OH-terminated α-Al2O3(0001) with a bridging-OH coverage of 15.3 per nm², reaction O-H* + Fe(iPr-amd)2 → O-Fe(iPr-amd)* + HiPr-amd (first ligand exchange; iPr-amd = N,N'-diisopropylacetamidinato), in-plane supercell area 1.37 nm²
functional: transition-state theory on r2SCAN+rVV10
remark: this method missed its lab check on barriers; crowded by its periodic images; the products lie above the transition state
log₁₀ of the first-order rate constant for reaction from the adsorbed state, in s⁻¹, at 100 °C: 10.0
log₁₀ of the first-order rate constant for reaction from the adsorbed state, in s⁻¹, at 200 °C: 10.6
log₁₀ of the first-order rate constant for reaction from the adsorbed state, in s⁻¹, at 300 °C: 11.0
log₁₀ of the first-order rate constant for reaction from the adsorbed state, in s⁻¹, at 400 °C: 11.2

H-covered Ge(111) with one adatom bound to each topmost Ge, etch step (*Ge)GeH2(OH) + HF(g) + H2O(g) → *GeH + GeH2F(OH)(g) + H2O(g) (HF breaking the last Ge-Ge back bond, with H2O as the proton's relay), A_cell = 1.25 nm²
functional: transition-state theory on r2SCAN+rVV10
remark: this method missed its lab check on barriers
base-10 logarithm of the first-order rate constant in s⁻¹ for reaction of the adsorbed reactant at 25 °C: -15.1
base-10 logarithm of the first-order rate constant in s⁻¹ for reaction of the adsorbed reactant at 250 °C: -3.6
base-10 logarithm of the first-order rate constant in s⁻¹ for reaction of the adsorbed reactant at 600 °C: 2.5

OH-terminated α-cristobalite SiO2(101), 4.9 single SiOH/nm², reaction O-SbBr2* + H2O → O-SbBr(OH)* + HBr (co-reactant's ligand exchange; following O-H* + SbBr3 → O-SbBr2* + HBr; the grafted Sb is bonded to one O of the surface), in-plane supercell area 1.63 nm²
functional: transition-state theory on ωB97M-V//r2SCAN+rVV10 with a CCSD(T) cluster correction
remark: r2SCAN+rVV10 missed its lab check on barriers; a barrierless path may exist; a lower path may exist; the products lie above the transition state
log₁₀ of the first-order rate constant for reaction from the adsorbed state, in s⁻¹, at 300 °C: 4.1
log₁₀ of the first-order rate constant for reaction from the adsorbed state, in s⁻¹, at 400 °C: 5.2

OH/NH-terminated β-Si3N4(0001) (6.0 OH/nm², 6.0 NH/nm²), etch step (*N)2(*NH)SiF + HF(g) + HF(g) → (*N)(*NH)SiF2 + *NH + HF(g) (HF breaking the Si-N back bond (to *N), with a second HF as the proton's relay), A_cell = 1.50 nm²
functional: transition-state theory on HSE06-D3(BJ)//r2SCAN+rVV10
remark: r2SCAN+rVV10 missed its lab check on barriers; the surface is metastable, as it has a lower form
base-10 logarithm of the first-order rate constant in s⁻¹ for reaction of the adsorbed reactant at 25 °C: -10.7
base-10 logarithm of the first-order rate constant in s⁻¹ for reaction of the adsorbed reactant at 250 °C: -1.0
base-10 logarithm of the first-order rate constant in s⁻¹ for reaction of the adsorbed reactant at 600 °C: 4.0

clean Si(111)-2×2 with adatoms, reaction Si3H8(g) → Si3H7* + H* (dissociative adsorption; Si3H7 goes to the Si rest atom and H to the Si adatom) at an adatom and the nearest rest atom (bare Si and bare Si), 1.54 nm² cell
functional: transition-state theory on HSE06-D3(BJ)//r2SCAN+rVV10
remark: r2SCAN+rVV10 missed its lab check on barriers; a lower path may exist
log₁₀ of the first-order rate constant for reaction from the adsorbed state, in s⁻¹, at 800 °C: 9.1
log₁₀ of the first-order rate constant for reaction from the adsorbed state, in s⁻¹, at 1000 °C: 9.5